When boundary diffusion of Be in fcc Rh along the Σ11 (113)[1$\bar{1}$0] symmetric tilt boundary is calculated with DFT (PBEsol) (remark: the same calculation in r2SCAN missed its lab check), the E$_{segr}$ vs the solute in its ground-state site in bulk Rh (<0 = bound) is -0.19 eV.
We ran DFT (PBEsol) on diffusion of Mn along the Rh(111)–α-Al$_2$O$_3$(0001) coincidence boundary, Al$_2$O$_3$ being Al-terminated (surface cell ratio 3:1, misorientation 30°, ε1 = -2.2% and ε2 = -2.2% in Al$_2$O$_3$) (remark: the same calculation in r2SCAN missed its lab check; an idealized interface; the cell's two interfaces act on each other across the thin layer) and found that its E$_{segr}$ vs the solute in its ground-state site in bulk Rh (<0 = bound) is -0.20 eV.